According to Stillinger-Weber (force field), Cd2Hg2S2TeSe in Pm (uniaxial strain ε = +1.6% along [001]) has an energy relative to the unstrained cell of 1.504 meV/atom and a uniaxial stress, positive in tension of 1.091 GPa.
At the PET-MAD-S 1.6 (machine-learned potential) level, AgAu3Cu2Sn2 in Pm (+3% equibiaxial strain in (001)) shows an energy relative to the unstrained cell of 6.024 meV/atom and a mean in-plane stress, positive in tension of 1.251 GPa.
According to DFT-PBEsol, tetragonal barium titanium oxide in P4mm (+0.75% equibiaxial strain in (001)) has an energy relative to the unstrained cell of 1.231 meV/atom and a mean in-plane stress, positive in tension of 2.234 GPa.
According to MACE-MPA-0 (machine-learned potential), vanadium monoselenide (VSe) in Cmcm ((001)-plane biaxial strain: +3%, cell clamped out of plane) (remark: doubtful: it relaxed to a cell whose proportions differ from the given one's by over 8%) has an energy relative to the unstrained cell of 15.14 meV/atom and a mean in-plane stress, positive in tension of 4.281 GPa.
According to rigid-ion Morse (force field), SrCaTi2O6 in I-42m (uniaxial strain ε = +0.5% along [110]) has an energy relative to the unstrained cell of 0.169 meV/atom and a uniaxial stress, positive in tension of 0.915 GPa.
At the PET-OMAD-S+D3(BJ) (machine-learned potential) level, CdZnTeSe in R3m (sheared by +3.6% between the [1-100] and [0001] axes) shows an energy relative to the unstrained cell of 1.589 meV/atom and a shear stress of 0.519 GPa.
According to PET-OMat-S (machine-learned potential), Co4GeSi3 in R3 (sheared by +2.4% between the [0001] and [11-20] axes) has an energy relative to the unstrained cell of 1.945 meV/atom and a shear stress of 2.327 GPa.
According to PET-OMat-S (machine-learned potential), lithium bismuthide (Li3Bi) in P6_3/mmc (uniaxial strain ε = +0.8% along [11-20]) has an energy relative to the unstrained cell of 0.247 meV/atom and a uniaxial stress, positive in tension of 0.468 GPa.
At the PET-OMat-S (machine-learned potential) level, In2AlAs2Sb in Imm2 (+1.2% biaxial strain in the (010) plane) shows an energy relative to the unstrained cell of 2.576 meV/atom and a mean in-plane stress, positive in tension of 1.153 GPa.
At the MACE-MPA-0 (machine-learned potential) level, a free-standing 2D crystal of boron nitride (BN) (strained +0.75% along both in-plane axes) shows an energy relative to the unstrained cell of 2.490 meV/atom and a mean in-plane stress, positive in tension of 1.933 N/m.
According to DFT-PBEsol, W2MoSi6 in C222 (+0.5% equibiaxial strain in (010)) has an energy relative to the unstrained cell of 1.046 meV/atom and a mean in-plane stress, positive in tension of 2.594 GPa.
At the CHGNet 0.3.0 (machine-learned potential) level, In3Al5Sb8 in Cm (+2% equibiaxial strain in (010)) shows an energy relative to the unstrained cell of 2.131 meV/atom and a mean in-plane stress, positive in tension of 0.551 GPa.
At the MACE-MPA-0 (machine-learned potential) level, Li6S2HI in C2 (-1.5% equibiaxial strain in (001)) shows an energy relative to the unstrained cell of 1.338 meV/atom and a mean in-plane stress, positive in tension of -0.780 GPa.
At the PET-MAD-S 1.6 (machine-learned potential) level, Zn2CdGa2GeO8 in Cm (-1.5% uniaxial strain along [010]) shows an energy relative to the unstrained cell of 1.382 meV/atom and a uniaxial stress, positive in tension of -2.639 GPa.
According to CHGNet 0.3.0 (machine-learned potential), Ag3LiS2 in Ibam (-0.75% uniaxial strain along [100]) has an energy relative to the unstrained cell of 0.019 meV/atom and a uniaxial stress, positive in tension of -0.030 GPa.
According to PET-MAD-S 1.6 (machine-learned potential), Si5GeN8 in Pm (uniaxial strain ε = -1.2% along [010]) has an energy relative to the unstrained cell of 2.499 meV/atom and a uniaxial stress, positive in tension of -6.061 GPa.
At the r²SCAN+rVV10 level, PbSbAsO6 in P-31c (+2.4% equibiaxial strain in (0001)) (remark: doubtful: it includes the strain energy of another functional's geometry) shows an energy relative to the unstrained cell of 22.53 meV/atom.
According to MACE-MPA-0 (machine-learned potential), GaAlO3 in Cm ((001)-plane biaxial strain: +2%, cell clamped out of plane) has an energy relative to the unstrained cell of 10.03 meV/atom and a mean in-plane stress, positive in tension of 7.511 GPa.
At the DFT (LDA) level, In3Sn in Cmmm (-0.75% equibiaxial strain in (010)) (remark: doubtful) shows an energy relative to the unstrained cell of 0.863 meV/atom.
According to DFT-r2SCAN, Ti4GaAl3 in Pmmm (+1.5% equibiaxial strain in (010)) (remark: doubtful: it includes the strain energy of another functional's geometry) has an energy relative to the unstrained cell of 8.365 meV/atom.
According to PET-MAD-S 1.6 (machine-learned potential), IrPt2Ni5Si8 in Pm (+2.4% equibiaxial strain in (001)) has an energy relative to the unstrained cell of 14.67 meV/atom and a mean in-plane stress, positive in tension of 7.229 GPa.
At the PET-MAD-S 1.6 (machine-learned potential) level, In5P4As in R3m (+6.75% shear strain between [0001] and [1-100]) shows an energy relative to the unstrained cell of 9.117 meV/atom and a shear stress of 1.669 GPa.
According to MACE-MPA-0 (machine-learned potential), RbLiF2 in C2/c (+2.4% uniaxial strain along [100]) has an energy relative to the unstrained cell of 1.320 meV/atom and a uniaxial stress, positive in tension of 1.035 GPa.
According to PET-MAD-S 1.6 (machine-learned potential), Na2In2GeS6 in Cc (uniaxial strain ε = -1.6% along [001]) has an energy relative to the unstrained cell of 0.806 meV/atom and a uniaxial stress, positive in tension of -0.616 GPa.